DFT results

NdNi4As3 in P4/mmm was studied in DFT-r2SCAN, where its average volume per atom equals 15.3 Å³ per atom.